Calculated properties

Ir–C2H4 bond cleavage in adsorbed Ir(C2H4), giving Ir* + C2H4*, on Ir(100)
functional: RPBE//rev-vdW-DF2
remark: an earlier saddle may be higher
activation barrier from the adsorbed reactant: 1.00 eV